CoNbSi(001) slab (space group P4/nmm), slab thickness = 12.3 Å
functional: r²SCAN+rVV10
remark: doubtful: it includes the strain energy of another functional's geometry
surface energy per unit area: 2.81 J/m²